According to DFT-r2SCAN, monoclinic Li₂S₃Si (Cc) has an E_form of -1.21 eV/atom.

At the r2SCAN+D4 level, trigonal BiGeTe₃ (P3̄1m) shows an average volume per atom of 34.5 Å3/atom.

According to DFT-r2SCAN, tetragonal CeCoGa₅ (P4/mmm) has a density ρ of 7.38 g/cm^3, a ΔE vs. competing phases of 1 meV/atom, a cohesive energy per atom of 3.70 eV/atom and an electronic DOS g(E_F) of 0.54 per eV per atom.

At the DFT-r2SCAN level, tetragonal CCo₂Fe₄Ni₂ (I4/mmm) shows an average volume per atom of 10.9 Å3/atom.